{"formula": "α-cristobalite SiO2(101) with 4.9 single silanols per nm²", "case": "reaction O-Ge(OMe)3* + Sb(SiMe3)3 → O-Ge(OMe)2(Sb(SiMe3)2)* + SiMe3(OMe) (ligand swap with a co-reactant; following O-H* + Ge(OMe)4 → O-Ge(OMe)3* + MeOH; the grafted Ge is bonded to one O of the surface), 1.63 nm² cell", "xc": "r2SCAN+rVV10", "remark": "not checked against measurements", "adsorption energy before reaction (negative if bound) [eV]": -0.75, "reaction energy (from the separated reactants to the separated products) [eV]": -1.42, "reaction energy (from the separated reactants to the separated products, at the best site found) [eV]": -1.59, "reaction energy (from the separated reactants to the adsorbed products, before desorption) [eV]": -1.79, "desorption energy of the gaseous product [eV]": 0.37}